| crystal | space group | method | result |
|---|---|---|---|
| Ta₅₅Sb₈Se₁₀ | C2, #5 | DFT-r2SCAN | average surface energy of the equilibrium crystal shape 0.61 J/m²; percentage of total facet area from the dominant form in the equilibrium morphology 75 %; particle flatness (Wulff model) 5.71; elongation of the Wulff shape 1.01; equilibrium crystal shape (ECS) sphericity Ψ 0.57; E_f of a 5 nm nanoparticle -0.069 eV/atom |
| CsHf₄Nb₄Si₈Sb₄Te₄ | Cmmm, #65 | r2SCAN+rVV10 | average surface energy of the equilibrium crystal shape 0.69 J/m²; percentage of total facet area from the dominant form in the equilibrium morphology 64 %; particle flatness (Wulff model) 3.82; elongation of the Wulff shape 1.01; equilibrium crystal shape (ECS) sphericity Ψ 0.70; E_f of a 5 nm nanoparticle -0.520 eV/atom |
| FeCoSb | I4/m, #87 | DFT-r2SCAN | average surface energy of the equilibrium crystal shape 0.61 J/m²; particle flatness (Wulff model) 1; elongation of the Wulff shape 1.79; E_f of a 5 nm nanoparticle 0.257 eV/atom |
| KYThTiO6 | P4/nmm | r2SCAN+rVV10 | average surface energy of the equilibrium crystal shape 0.63 J/m²; percentage of total facet area from the dominant form in the equilibrium morphology 58 %; particle flatness (Wulff model) 3.47; elongation of the Wulff shape 1; equilibrium crystal shape (ECS) sphericity Ψ 0.71; E_f of a 5 nm nanoparticle -3.504 eV/atom |
| NaLi2Sr8Cu2Si4I2Cl3 | R-3m | r2SCAN+rVV10 | average surface energy of the equilibrium crystal shape 0.62 J/m²; percentage of total facet area from the dominant form in the equilibrium morphology 39 %; particle flatness (Wulff model) 1.57; elongation of the Wulff shape 1; equilibrium crystal shape (ECS) sphericity Ψ 0.90; E_f of a 5 nm nanoparticle -1.018 eV/atom |
| KTi₃N₄ | R3̄m, #166 | DFT-PBEsol | average surface energy of the equilibrium crystal shape 0.79 J/m²; percentage of total facet area from the dominant form in the equilibrium morphology 64 %; particle flatness (Wulff model) 1.8; elongation of the Wulff shape 1; equilibrium crystal shape (ECS) sphericity Ψ 0.80; E_f of a 5 nm nanoparticle -1.371 eV/atom |
| Rb₅Mn₂O₈(O₂)₂ | P1̄, #2 | DFT-r2SCAN | average surface energy of the equilibrium crystal shape 0.21 J/m²; percentage of total facet area from the dominant form in the equilibrium morphology 32 %; particle flatness (Wulff model) 1.11; elongation of the Wulff shape 1.3; equilibrium crystal shape (ECS) sphericity Ψ 0.88; E_f of a 5 nm nanoparticle -1.439 eV/atom |
| Ba₂LaC₁₀O₃ | Pmmn, #59 | DFT-r2SCAN | average surface energy of the equilibrium crystal shape 0.66 J/m²; percentage of total facet area from the dominant form in the equilibrium morphology 70 %; particle flatness (Wulff model) 6.34; elongation of the Wulff shape 1.14; equilibrium crystal shape (ECS) sphericity Ψ 0.55; E_f of a 5 nm nanoparticle -0.998 eV/atom |